Relaxed structures from a DFT study of interstitial Li at the In core of the perfect 60° dislocation in InP (F-43m)

They can include metastable forms and reference structures, such as a clean host or a free molecule. Learned potentials proposed many of the starting structures, and made any amorphous part.

The defect in the dipole's cell (In288LiP288, charge +1), relaxed in r2SCAN:
577
Lattice="19.6787 -20.5315 -0.9592 23.5939 20.5315 0.4259 0 0 16.707" pbc="T T T"
P 23.931 -3.85 -0.061
In 19.049 -2.976 -0.067
In 26.337 -2.988 -0.059
P 16.71 -3.882 0.04
P 21.708 -7.258 0.124
P 29.087 -7.194 0.136
In 24.11 -6.41 0.09
P 31.58 -3.571 0.095
P 21.519 -17.533 0.211
In 23.977 -16.659 0.204
P 24.138 -14.091 0.224
In 26.583 -13.263 0.228
P 26.641 -10.674 0.192
In 21.776 -9.818 0.2
In 29.074 -9.812 0.214
In 16.906 -6.419 0.208
In 31.509 -6.23 0.183
P 11.418 -0.63 0.237
In 16.813 -16.676 0.27
P 16.951 -14.124 0.339
In 19.347 -13.24 0.264
P 19.378 -10.685 0.262
In 14.624 -9.844 0.399
P 14.551 -7.316 0.411
In 34.207 -2.878 0.394
P 12.245 -10.707 0.536
In 12.061 -3.083 0.456
In 9.827 -6.613 0.643
P 42.145 -0.466 0.582
In 37.48 0.446 0.613
P 35.005 -0.408 0.695
P 7.411 -7.328 0.768
P 9.802 -4.126 0.802
P 38.005 2.962 0.77
In 5.356 -2.933 0.933
In 33.449 4.078 0.939
In 35.86 7.311 0.89
P 33.442 6.58 1.002
P 6.037 -0.448 1.142
In 1.325 0.467 1.105
P 31.092 3.189 1.067
In 31.018 10.689 1.108
In 8.569 0.383 1.162
P 9.213 2.897 1.193
In 28.661 7.356 1.175
P 28.62 9.879 1.208
In 11.794 3.597 1.276
P 11.774 6.248 1.254
P 26.313 6.424 1.303
In 14.187 7.198 1.318
P 14.211 9.818 1.253
P 21.488 9.809 1.341
In 16.646 10.665 1.323
In 23.886 10.69 1.307
P 23.952 13.247 1.346
P 16.728 13.252 1.325
In 26.347 14.151 1.298
P 16.856 2.953 1.442
In 26.445 3.882 1.353
P 19.116 6.386 1.38
In 21.52 7.247 1.368
In 19.177 14.089 1.365
P 19.414 16.651 1.425
P 26.543 16.699 1.396
In 21.873 17.547 1.435
P 14.922 -0.558 1.465
P 24.107 2.96 1.466
In 19.262 3.82 1.47
In 17.261 0.401 1.63
P 22.159 -0.465 1.72
P 29.323 -0.416 1.716
In 24.518 0.429 1.707
P 20.279 -3.852 2.041
In 22.656 -2.99 1.999
In 31.423 0.867 2.02
P 27.671 -3.81 2.073
In 15.5 -3.006 2.109
In 30.098 -2.893 2.094
P 25.365 -7.249 2.19
In 20.485 -6.402 2.207
In 27.781 -6.388 2.197
P 17.94 -17.566 2.349
In 20.361 -16.658 2.305
P 20.524 -14.101 2.346
In 22.941 -13.235 2.313
P 22.989 -10.669 2.29
P 30.275 -10.732 2.315
In 25.408 -9.825 2.271
P 18.108 -7.276 2.297
P 32.737 -7.177 2.285
In 15.809 -13.23 2.437
In 18.19 -9.822 2.355
In 35.206 -6.396 2.449
P 15.808 -10.694 2.476
In 13.362 -6.477 2.513
P 13.221 -3.958 2.523
P 35.421 -3.815 2.47
In 11.051 -9.904 2.641
In 37.939 -2.985 2.552
P 11.015 -7.398 2.714
P 38.576 -0.481 2.691
In 41.031 0.438 2.675
In 34.05 0.705 2.812
In 6.286 -6.439 2.874
In 8.774 -3.174 2.919
In 36.955 3.932 2.869
P 6.372 -3.906 3.002
P 34.56 3.179 3.006
P 37.015 6.455 2.963
In 32.26 7.382 3.107
P 2.446 -0.429 3.192
In 4.917 0.462 3.225
In 29.916 4.055 3.166
P 29.87 6.561 3.25
P 32.22 9.892 3.18
P 9.523 -0.732 3.282
P 5.479 2.992 3.25
In 7.989 3.792 3.276
P 8.103 6.378 3.281
In 10.568 7.174 3.329
In 13.001 10.724 3.322
In 27.447 10.727 3.309
In 13.558 0.253 3.429
P 13.137 2.837 3.387
P 27.646 3.017 3.448
P 15.451 6.368 3.425
In 25.114 7.281 3.395
P 17.865 9.804 3.414
P 25.069 9.829 3.389
In 20.286 10.66 3.43
P 20.367 13.228 3.449
P 27.482 13.264 3.374
In 22.785 14.111 3.441
In 15.552 3.777 3.499
In 22.894 3.84 3.543
P 22.736 6.394 3.459
In 17.875 7.225 3.459
P 23.008 16.668 3.52
In 25.432 17.59 3.496
P 20.516 2.965 3.577
P 18.541 -0.459 3.761
P 25.754 -0.47 3.832
In 20.912 0.423 3.774
In 28.064 0.508 3.754
P 23.925 -3.851 4.115
In 19.049 -2.976 4.11
In 26.325 -2.986 4.116
P 16.71 -3.882 4.216
P 21.709 -7.258 4.302
P 29.063 -7.207 4.31
In 24.111 -6.411 4.268
In 31.475 -6.279 4.312
P 31.601 -3.582 4.292
P 21.518 -17.533 4.388
In 16.817 -16.673 4.447
In 23.976 -16.66 4.381
P 24.136 -14.093 4.401
In 26.582 -13.266 4.405
In 19.348 -13.239 4.44
P 19.378 -10.684 4.439
P 26.636 -10.677 4.369
In 21.776 -9.818 4.377
In 29.069 -9.825 4.388
In 16.907 -6.419 4.385
P 11.419 -0.629 4.414
P 16.952 -14.121 4.515
In 34.297 -2.815 4.513
In 14.624 -9.844 4.576
P 14.551 -7.316 4.588
In 12.061 -3.082 4.633
P 12.245 -10.707 4.713
In 9.827 -6.613 4.82
P 42.141 -0.465 4.761
In 37.5 0.457 4.784
P 7.411 -7.328 4.945
P 35.019 -0.368 4.867
P 38.008 2.971 4.946
P 9.802 -4.126 4.979
In 5.356 -2.933 5.109
In 33.45 4.077 5.119
In 35.861 7.311 5.067
P 31.092 3.193 5.244
P 33.443 6.579 5.18
P 6.037 -0.448 5.319
In 8.57 0.383 5.339
In 1.323 0.467 5.283
In 31.018 10.689 5.285
P 9.213 2.898 5.37
P 11.773 6.25 5.431
In 28.661 7.356 5.352
P 14.209 9.827 5.432
P 28.62 9.878 5.385
In 11.794 3.598 5.453
In 26.445 3.881 5.533
P 26.313 6.424 5.48
In 14.186 7.199 5.498
In 21.52 7.247 5.545
P 21.488 9.809 5.518
In 16.653 10.654 5.498
In 23.886 10.69 5.484
P 16.738 13.243 5.49
P 23.952 13.247 5.522
In 19.187 14.087 5.542
In 26.347 14.151 5.475
P 14.922 -0.558 5.641
P 16.856 2.953 5.618
P 24.107 2.96 5.644
In 19.262 3.82 5.647
P 19.116 6.386 5.557
P 19.4 16.652 5.607
P 26.543 16.699 5.572
In 21.868 17.549 5.616
In 17.261 0.401 5.807
P 22.16 -0.465 5.898
P 29.316 -0.397 5.887
In 24.519 0.429 5.887
P 20.279 -3.852 6.219
P 27.656 -3.81 6.244
In 22.657 -2.99 6.179
In 31.425 0.87 6.187
In 15.5 -3.006 6.286
In 30.062 -2.863 6.282
P 25.368 -7.249 6.369
In 20.485 -6.402 6.384
In 27.783 -6.386 6.386
P 17.939 -17.566 6.527
In 20.36 -16.658 6.482
P 20.524 -14.101 6.523
In 22.94 -13.235 6.49
P 22.989 -10.669 6.467
P 30.272 -10.725 6.496
In 18.189 -9.822 6.532
In 25.408 -9.825 6.45
P 18.108 -7.276 6.474
P 32.722 -7.135 6.488
Li 32.804 -4.518 6.476
In 15.808 -13.231 6.615
In 35.258 -6.441 6.633
P 15.807 -10.694 6.653
In 13.362 -6.477 6.69
P 13.221 -3.958 6.7
P 35.36 -3.823 6.676
In 37.942 -2.984 6.744
In 11.051 -9.904 6.818
P 11.015 -7.399 6.89
P 38.565 -0.477 6.874
In 41.029 0.437 6.856
In 34.042 0.696 7.006
In 36.954 3.929 7.049
In 6.286 -6.439 7.051
In 8.774 -3.174 7.095
P 37.014 6.452 7.141
P 6.372 -3.906 7.179
P 34.559 3.172 7.185
In 29.916 4.055 7.347
In 32.261 7.382 7.284
P 2.446 -0.429 7.369
In 4.917 0.463 7.402
P 5.48 2.993 7.427
P 29.87 6.56 7.427
P 32.22 9.891 7.357
P 9.523 -0.732 7.458
In 7.99 3.792 7.454
P 8.104 6.38 7.458
In 10.57 7.175 7.508
In 13.003 10.713 7.51
In 27.447 10.727 7.486
In 13.558 0.252 7.606
P 13.137 2.837 7.564
P 27.647 3.015 7.627
P 15.452 6.367 7.601
P 22.736 6.394 7.636
In 17.876 7.224 7.637
In 25.114 7.281 7.572
P 17.865 9.804 7.595
P 25.069 9.829 7.566
In 20.287 10.66 7.608
P 20.367 13.227 7.629
P 27.482 13.264 7.551
In 22.786 14.111 7.619
In 15.552 3.776 7.675
In 22.894 3.84 7.72
P 23.008 16.667 7.697
In 25.433 17.59 7.672
P 20.516 2.965 7.754
P 18.542 -0.459 7.938
In 28.068 0.506 7.945
P 25.757 -0.47 8.011
In 20.912 0.422 7.951
P 23.927 -3.851 8.293
In 19.049 -2.976 8.287
In 26.329 -2.986 8.302
In 24.11 -6.411 8.447
P 16.71 -3.882 8.393
P 26.635 -10.678 8.547
P 21.709 -7.258 8.478
P 29.061 -7.208 8.498
P 31.567 -3.572 8.46
P 21.517 -17.533 8.565
In 16.815 -16.675 8.625
In 23.976 -16.661 8.558
P 24.136 -14.093 8.578
In 26.581 -13.267 8.583
In 19.347 -13.24 8.618
P 19.378 -10.685 8.616
In 21.776 -9.819 8.555
In 29.067 -9.827 8.578
In 16.907 -6.419 8.562
In 31.472 -6.284 8.613
P 11.419 -0.629 8.591
P 16.951 -14.123 8.692
In 14.624 -9.845 8.753
P 14.551 -7.317 8.764
In 12.062 -3.083 8.81
In 34.246 -2.852 8.81
P 12.245 -10.708 8.89
P 42.14 -0.466 8.939
In 9.827 -6.613 8.997
In 37.487 0.451 8.975
P 7.411 -7.329 9.121
P 35.005 -0.387 9.054
P 38.005 2.966 9.125
P 9.802 -4.126 9.155
In 35.86 7.309 9.245
In 5.356 -2.933 9.286
In 33.45 4.074 9.297
P 31.093 3.185 9.421
P 33.443 6.577 9.356
P 6.037 -0.448 9.495
In 8.569 0.383 9.516
In 1.323 0.467 9.46
P 9.213 2.897 9.547
In 28.661 7.356 9.53
In 31.018 10.689 9.461
In 11.794 3.597 9.63
P 11.773 6.249 9.609
P 14.21 9.825 9.616
P 28.62 9.878 9.562
In 26.446 3.881 9.711
P 19.116 6.386 9.735
P 26.313 6.424 9.657
In 14.186 7.198 9.672
In 21.52 7.247 9.722
P 21.488 9.809 9.695
In 16.652 10.654 9.681
In 23.887 10.69 9.661
P 16.738 13.244 9.698
P 23.952 13.247 9.7
In 19.188 14.087 9.724
In 26.347 14.151 9.652
P 26.543 16.699 9.749
P 14.922 -0.558 9.818
P 16.856 2.953 9.795
P 24.107 2.959 9.821
In 19.262 3.82 9.824
P 19.398 16.652 9.793
In 21.866 17.548 9.792
In 17.261 0.401 9.984
P 22.16 -0.465 10.075
P 29.327 -0.419 10.066
In 24.52 0.428 10.066
P 20.279 -3.852 10.396
P 27.67 -3.811 10.422
In 22.657 -2.99 10.357
In 31.424 0.866 10.38
P 25.365 -7.25 10.548
In 15.5 -3.007 10.463
In 30.094 -2.888 10.509
P 22.988 -10.669 10.645
In 25.408 -9.825 10.63
In 20.485 -6.402 10.561
In 27.78 -6.389 10.577
P 17.938 -17.568 10.705
In 20.359 -16.659 10.66
P 20.523 -14.101 10.7
In 22.94 -13.235 10.667
P 30.274 -10.734 10.676
In 18.189 -9.822 10.709
P 18.108 -7.277 10.65
P 32.734 -7.179 10.683
In 15.808 -13.231 10.792
P 15.807 -10.694 10.829
In 35.205 -6.394 10.815
In 13.361 -6.477 10.866
P 13.221 -3.958 10.877
P 35.406 -3.816 10.877
In 37.925 -2.986 10.932
In 11.051 -9.905 10.995
In 41.025 0.437 11.035
P 11.015 -7.399 11.067
P 38.568 -0.482 11.054
In 6.286 -6.439 11.227
In 34.045 0.696 11.194
In 36.954 3.929 11.228
In 8.774 -3.174 11.272
P 37.014 6.452 11.318
P 6.372 -3.906 11.355
P 34.559 3.173 11.364
P 2.445 -0.429 11.545
In 29.917 4.053 11.522
In 32.26 7.381 11.461
P 32.22 9.891 11.533
P 9.523 -0.732 11.635
In 4.916 0.462 11.579
P 5.479 2.992 11.604
In 7.989 3.791 11.631
P 8.103 6.378 11.636
P 29.87 6.559 11.603
P 13.137 2.836 11.74
In 10.567 7.173 11.687
In 25.114 7.28 11.749
P 25.069 9.829 11.742
In 13 10.722 11.695
In 27.447 10.727 11.663
P 27.482 13.264 11.727
In 13.558 0.252 11.782
P 27.649 3.011 11.802
P 15.451 6.367 11.777
P 22.736 6.394 11.813
In 17.875 7.225 11.814
P 17.865 9.804 11.776
In 20.286 10.661 11.785
P 20.367 13.228 11.81
In 22.785 14.111 11.797
In 25.432 17.589 11.848
P 20.516 2.965 11.931
In 15.552 3.776 11.851
In 22.894 3.84 11.897
P 23.007 16.668 11.872
P 18.542 -0.46 12.115
In 20.912 0.422 12.128
In 28.075 0.501 12.118
P 25.761 -0.472 12.186
P 23.931 -3.85 12.47
In 19.05 -2.976 12.464
In 26.336 -2.989 12.478
In 24.11 -6.411 12.625
P 16.71 -3.882 12.57
P 31.575 -3.571 12.627
P 21.518 -17.533 12.742
In 23.976 -16.66 12.734
P 26.64 -10.674 12.723
In 21.776 -9.818 12.732
P 21.708 -7.258 12.656
P 29.086 -7.196 12.672
In 16.906 -6.419 12.739
In 31.507 -6.23 12.736
In 16.812 -16.676 12.802
P 24.137 -14.092 12.755
In 26.583 -13.263 12.76
In 19.346 -13.24 12.794
P 19.378 -10.685 12.793
In 29.073 -9.813 12.751
P 11.419 -0.629 12.767
P 16.951 -14.124 12.869
In 14.624 -9.844 12.93
P 14.551 -7.316 12.941
In 34.205 -2.881 12.946
In 12.061 -3.083 12.987
P 12.245 -10.708 13.067
P 42.142 -0.466 13.116
In 37.477 0.445 13.149
In 9.826 -6.613 13.173
P 35.002 -0.41 13.23
P 7.411 -7.328 13.298
P 9.802 -4.126 13.332
P 38.004 2.961 13.302
In 35.86 7.31 13.421
In 5.357 -2.933 13.462
In 33.45 4.075 13.475
P 33.443 6.578 13.533
In 1.323 0.467 13.637
P 31.094 3.186 13.598
In 31.017 10.689 13.637
P 6.038 -0.448 13.672
In 8.57 0.383 13.692
P 9.213 2.896 13.723
In 28.661 7.356 13.705
P 28.62 9.878 13.738
In 11.794 3.597 13.807
P 11.774 6.247 13.786
P 26.314 6.422 13.833
P 14.211 9.817 13.792
In 23.886 10.69 13.837
In 26.347 14.151 13.828
In 26.447 3.879 13.885
P 19.116 6.386 13.911
In 14.187 7.197 13.852
In 21.52 7.247 13.899
P 21.488 9.809 13.872
In 16.646 10.664 13.857
P 23.953 13.247 13.877
P 16.727 13.252 13.861
In 19.176 14.09 13.899
P 26.544 16.699 13.924
P 14.922 -0.558 13.995
P 16.856 2.952 13.971
P 24.108 2.959 13.997
In 19.262 3.82 14
P 19.408 16.652 13.969
In 21.868 17.547 13.971
P 29.324 -0.417 14.244
In 17.261 0.401 14.16
In 24.522 0.427 14.239
P 22.162 -0.465 14.251
In 22.659 -2.99 14.532
P 20.28 -3.851 14.572
P 27.677 -3.806 14.6
In 15.5 -3.007 14.64
In 31.423 0.866 14.557
P 25.371 -7.247 14.723
In 20.484 -6.402 14.737
In 27.788 -6.385 14.74
In 30.111 -2.89 14.651
In 20.359 -16.659 14.836
In 22.941 -13.234 14.844
P 22.99 -10.668 14.821
P 30.277 -10.73 14.849
In 25.409 -9.823 14.804
P 18.108 -7.276 14.827
P 32.731 -7.167 14.836
P 17.938 -17.568 14.881
P 20.524 -14.101 14.877
In 18.189 -9.822 14.885
In 15.808 -13.231 14.968
P 15.807 -10.695 15.006
In 13.362 -6.477 15.043
In 35.202 -6.391 14.984
P 35.394 -3.811 15.032
P 13.221 -3.958 15.053
In 37.916 -2.988 15.097
In 11.051 -9.904 15.171
P 11.015 -7.398 15.244
P 38.568 -0.484 15.227
In 41.023 0.436 15.209
In 6.286 -6.439 15.405
In 8.773 -3.174 15.449
In 34.048 0.691 15.359
In 36.953 3.928 15.402
P 6.371 -3.906 15.532
P 34.56 3.17 15.539
P 37.014 6.452 15.494
In 32.26 7.383 15.637
P 2.448 -0.429 15.721
In 29.916 4.054 15.697
P 32.219 9.892 15.71
P 9.523 -0.732 15.812
In 4.918 0.462 15.755
P 5.479 2.992 15.78
In 7.99 3.792 15.807
P 8.104 6.379 15.812
P 29.87 6.56 15.78
In 27.447 10.727 15.839
P 13.137 2.836 15.917
In 10.568 7.177 15.861
In 25.114 7.28 15.925
P 17.863 9.806 15.948
P 25.069 9.829 15.919
In 13.001 10.735 15.861
P 27.482 13.264 15.904
In 13.558 0.252 15.959
P 27.647 3.013 15.98
In 15.553 3.774 16.028
P 15.453 6.363 15.954
P 22.736 6.394 15.989
In 17.874 7.227 15.99
In 20.285 10.661 15.961
P 20.365 13.227 15.982
In 22.784 14.11 15.972
P 23.015 16.666 16.048
In 25.437 17.589 16.024
P 20.516 2.965 16.107
In 22.894 3.84 16.072
P 18.541 -0.459 16.291
In 20.912 0.422 16.303
In 28.073 0.503 16.289
P 25.759 -0.471 16.364
